Simulation summary

Formula	Space group	System	Theory	Atomic volume [A^3/atom]
Sc4PSb3	Cmmm	-	mBEEF	23.5
CdZn2STe2	I-4m2, no. 119	uniaxial strain ∥ [001]: +3%	Stillinger-Weber (force field)	27.2